Computed values

[BEEF-vdW] InGa2Se4 (P-42m), (100) in-plane biaxial strain of +1.2%: D(E) averaged from about 0.2 eV below to about 0.2 eV above E_F = 0.350 states/eV per atom, strain energy E_s = 0.267 meV atom⁻¹, average of the two in-plane principal stresses (tension taken as positive) = 0.070 GPa
[rVV10] C4H6N4O3S2 (P-1), at a pressure of 3 GPa (remark: doubtful): hole conductivity effective mass (directional harmonic mean) = 4.384 m₀
[DFT-HSE06] GaPO4 (P6222): ρ_calc = 3.027 g cm⁻³, average nearest-neighbor distance = 1.566 angstrom, a = 5.213 angstrom, c-axis lattice parameter = 11.52 angstrom, ⟨d⟩ from the Ga site to its 4 NNs = 1.803 angstrom; vs experiment: GaPO4 (P3121): density = 3570 kg/m³
[PET-OMAD-S+D3(BJ) (machine-learned potential)] VNbO5 (P4/nmm), under uniaxial strain of +1.5% in the [100] direction: mean atomic volume = 12.8 A^3/atom